DFT results

Calculations on Cs2Al2P2S [C2/m] with PBEsol yield a hole mass (harmonic mean over directions) of 0.608 m_e, a shear modulus (Hill average) of 20.37 GPa, a Young's modulus (Hill average) of 50.12 GPa, a Poisson's ratio (Hill average) of 0.230 and a longitudinal speed of sound in a polycrystal of 4.011 km/s.

With LMBJ, we obtain for CdSbP [#5] a hole mass (harmonic mean over directions) of 0.217 m_e.

Calculations on CdGe2Br6 [C2/m] with r²SCAN+rVV10+SOC yield a hole mass (harmonic mean over directions) of 1.468 m_e.

With r2SCAN, we obtain for ZnGa<sub>2</sub>O<sub>4</sub> [#63] a hole mass (harmonic mean over directions) of 1.389 m_e.

With PBEsol, we obtain for NaLi4NBr2 [R-3m] a hole mass (harmonic mean over directions) of 1.034 m_e.

Calculations on LuAlTa<sub>2</sub>O<sub>8</sub> [#65] with PBEsol yield a hole mass (harmonic mean over directions) of 2.797 m_e.

With TASK, we obtain for Mg<sub>2</sub>KInS<sub>4</sub> [#121] (remark: doubtful) a hole mass (harmonic mean over directions) of 1.664 m_e.

Calculations on Hg<sub>4</sub>SSe<sub>3</sub> [#6] with HISS yield a hole mass (harmonic mean over directions) of 0.095 m_e.